Calculated properties

hcp Ag(0001) slab, 7.0 Å film by PBE+D3(BJ) (remark: doubtful: the k-mesh, or the interpolation on it, may be too coarse) => electron work function 4.6 eV; vs experiment: Ag (Fm-3m): work function 4.74 eV
rhombohedral Bi3Se4 [R-3m, rhombohedral], 2D form, 2 layers by PBE+D3(BJ) => electron work function 4.6 eV
HfNb2CN2 [P-3m1], (10-10) surface, 10.9 Å film by vdW-DF-C09 => electron work function 3.9 eV
TiCrCl6 [R3], sheet, 2 layers by DFT-LDA => electron work function 5.4 eV
monoclinic NiCoGeSi(001) slab [P21/m, monoclinic], 11.7 Å film by DFT-LDA => electron work function 4.4 eV
hexagonal Sn2CuAu(11-20) slab [P-6m2, hexagonal], 10.8 Å film by DFT (PBE) => electron work function 4.3 eV
HfCoNiSi2 [I-4m2], (100) surface, 5.5 Å film by DFT (PBEsol) => electron work function 4.7 eV
Nb4S2Te5Se, 2D form by WC => electron work function 5.1 eV
trigonal GeSe2 [P-3m1, trigonal], 2D form, 1 layer by PBE+D3(BJ) => electron work function 5.5 eV
ZrTiSi2, (100) film, about 8 Å thick (on the ordered crystal's own axes), with Nb for the outermost Ti by DFT (PBE) => electron work function 3.9 eV
tetragonal Pd4S(100) slab [P-421c, tetragonal], 5.1 Å film by r2SCAN meta-GGA => electron work function 5.1 eV
CoTi, (110) film, about 8 Å thick, with Al for the outermost Ti by DFT (PBE) => electron work function 4.7 eV